NdTl3 (space group Pm-3m) by r2SCAN → bulk modulus 53 GPa
Zr2AgAl (space group P4/mmm) by r2SCAN → bulk modulus 109 GPa
tetragonal Ba4SiAs4 (space group No. 137) by r²SCAN+rVV10 → bulk modulus 41 GPa
tetragonal Ti8PdZn3 (space group No. 123) by r2SCAN → bulk modulus 128 GPa
Th2N2Se (space group P-3m1) by r2SCAN → bulk modulus 123 GPa
hexagonal SrRh6SiSb3 (space group No. 187) by r2SCAN → bulk modulus 164 GPa
cubic Ca5Pd6Sn6 (space group No. 229) by r2SCAN → bulk modulus 68 GPa
cubic Pt2As2O7 (space group No. 227) by r2SCAN → bulk modulus 208 GPa
monoclinic SrLaFeRuO6 (space group No. 7) by r²SCAN+U → bulk modulus 178 GPa
orthorhombic Cu2ZnSnSe2S2 (space group No. 42) by r2SCAN → bulk modulus 70 GPa
hexagonal ordered Hf0.5Ti0.5B2 (space group No. 191) by r2SCAN → bulk modulus 257 GPa
AgRh2Te4 (space group Fd-3m) by r²SCAN+rVV10 → bulk modulus 80 GPa
cubic Mg3Ir2Si (space group No. 227) by r2SCAN → bulk modulus 131 GPa
Ba3AlF9 (space group Pnma) by r2SCAN → bulk modulus 55 GPa
cubic V2MoFe (space group No. 225) by r2SCAN → bulk modulus 165 GPa
hexagonal Ca3Ag3Sb2P (space group No. 189) by r2SCAN → bulk modulus 59 GPa
monoclinic SrYAgS3 (space group No. 12) by r2SCAN → bulk modulus 64 GPa
monoclinic RbTlSiS3 (space group No. 12) by r²SCAN+rVV10 → bulk modulus 21 GPa
LaAuAl6 (space group P4/mmm) by r2SCAN → bulk modulus 86 GPa
Y4Rh7Ge6 (space group Im-3m) by r2SCAN → bulk modulus 144 GPa
hexagonal YbCuSi (space group No. 194) by r2SCAN → bulk modulus 81 GPa
cubic La4MgRh (space group No. 216) by r2SCAN → bulk modulus 43 GPa
tetragonal Ba2LaIrO6 (space group No. 84) by r2SCAN → bulk modulus 132 GPa
cubic ScRhPdSb (space group No. 216) by r2SCAN → bulk modulus 147 GPa